Calculated properties

According to DFT-HSE06, defect complex of an oxygen vacancy and an added nitrogen atom near the a-SiO2/a-InGaZnO4 heterointerface (distance from interface 1 into the amorphous SiO2: 0.3 Å) (remark: one site in one model; a metastable level; includes a wider rearrangement of the stack; this method missed its lab check) has a thermodynamic transition level ε(+3/+2) relative to the valence band maximum of amorphous InGaZnO4 of 2.01 eV, a thermodynamic transition level ε(+2/+1) relative to the valence band maximum of amorphous InGaZnO4 of 1.33 eV, a thermodynamic transition level ε(+1/0) relative to the valence band maximum of amorphous InGaZnO4 of 2.10 eV and a thermodynamic transition level ε(0/-1) relative to the valence band maximum of amorphous InGaZnO4 of 2.09 eV.
According to DFT-r2SCAN, near-interfacial V_O defect containing 2 added H atoms, a-Al2O3 on a-InGaZnO4 (distance from interface 2 into the amorphous InGaZnO4: 1.6 Å) (remark: one site in one model; a metastable level in HSE06; the glass itself may hold the carrier; the passivant doesn't stay bonded at the defect; the same calculation in HSE06 missed its lab check) has a thermodynamic transition level ε(+1/0) relative to the valence band maximum of amorphous InGaZnO4 of 1.23 eV.